[DFT-r2SCAN] Zn2Ag9K(0 0 1) (space group I4_1/amd, No. 141): surface energy = 0.78 J/m2
[r²SCAN+D4] CS2O3F2(10-13) (space group P3_121, No. 152): surface energy = 0.13 J/m2
[DFT-r2SCAN] MgP2(2 0 1) (space group Pna2_1, No. 33): surface energy = 0.72 J/m2
[DFT-r2SCAN] AgK2F4 (space group P2_1/c, No. 14): formation energy = -2.30 eV/atom
[r²SCAN+U] MnP4O11 (space group P2_1/c, No. 14): density = 2.65 g/cm³, energy above competing phases = -15 meV/atom
[r²SCAN+rVV10] HgCdSeS (space group R3m), (10-14) surface: surface energy = 0.45 J/m2
[DFT-r2SCAN] SnLi2Te3 (space group Cc, No. 9): density = 4.34 g/cm³, energy above competing phases = -1 meV/atom, cohesive energy = 2.89 eV/atom
[DFT-r2SCAN] AlZrAu2(0 1 2) (space group Pmmn, No. 59): work function = 4.48 eV
[DFT-r2SCAN] Al2ZrGe (space group I4/mmm, No. 139): volume = 17.3 Å³/atom
[DFT-r2SCAN] HgP (space group C2/m, No. 12): shear modulus = 12 GPa, Young's modulus = 32 GPa
[DFT-r2SCAN] Sc5GeS5 (space group C2/m, No. 12): magnetic moment = 0.00 μB/atom
[PBEsol+DMFT at 600 K with a fixed double counting] Al2CoY (space group Cmcm, No. 63): magnetic ions' share of the states at the poorer edge of the gap by DMFT, taken as 0 if there is no gap or a wide band sets it = 0.00 %